Mg2CdS2Te (space group Cmc2_1, no. 36) by PET-OMat-S (machine-learned potential) (remark: without LO-TO splitting) → top optical phonon 327 cm⁻¹
In2Al4As5Bi (space group P3m1, no. 156), biaxial ε_∥ = -0.75%, (0001) plane by MACE-MPA-0 (machine-learned potential) → volume 26.6 Å³ per atom
InGa6P3As4 (space group R3m, no. 160) by PET-OMAD-S+D3(BJ) (machine-learned potential) → shear modulus (Hill average) 37.45 GPa, Young's modulus (Hill average) 96.12 GPa, elastic constant C11 132.1 GPa, elastic constant C12 49.26 GPa, elastic constant C13 39.76 GPa, elastic constant C33 143.1 GPa
Ca2AuP (space group R3m) by WC → volume 25.6 Å³ per atom
GaAlPSb (space group P3m1), +3.38% shear strain between [0001] and [11-20] by r2SCAN+D3(BJ) → energy relative to the unstrained cell 2.619 meV/atom, shear stress 1.045 GPa
In2Si2O7 (space group C2/m), -4.5% biaxial strain in the (010) plane, other dimensions held by HSE06 (remark: doubtful) → hole mass (harmonic mean over directions) 1.502 m_e
NbPd2Au (space group R-3m, no. 166), at the lattice parameters of VPd2Au by rev-vdW-DF2 → density of states within about 0.2 eV of the Fermi level 0.696 states/eV per atom, mean Fermi velocity 5.568 10⁵ m/s
Mg2Sc6O (space group Fm-3m, no. 225), at 3 GPa by PBEsol → volume 19.5 Å³ per atom
Ti5In4Ga (space group P4/mmm, no. 123), [110] axis strained by +3%, remaining dimensions unchanged by r2SCAN-L → computed band gap 0.00 eV
BaIn3 (space group Pm-3m) by WC → energy of formation -0.34 eV per atom
Ti4AlC2S (space group P-6m2, no. 187) by r2SCAN → computed band gap 0.00 eV
PS2 (space group P-3m1) by rev-vdW-DF2 → volume 18.0 Å³ per atom
B5NPAs3 (space group Imm2) by MACE-MPA-0 (machine-learned potential) → shear modulus (Hill average) 69.39 GPa, Young's modulus (Hill average) 180.9 GPa, Poisson's ratio (Hill average) 0.304, Vickers hardness (empirical estimate) 10.48 GPa, longitudinal speed of sound in a polycrystal 7.388 km/s, transverse speed of sound in a polycrystal 3.922 km/s
ScPt7 (space group Fm-3m, no. 225) by HSE06 (remark: doubtful: it includes the strain energy of another functional's geometry) → energy of formation -0.60 eV per atom
ErSeI (space group Pmmn, no. 59), biaxial ε_∥ = -0.5%, (001) plane by HSE06+D3(BJ) (remark: not the ground state) → net moment 1.00 μB per atom
Sr2TiBiSe6 (space group R-3) by r2SCAN → energy of formation -1.26 eV per atom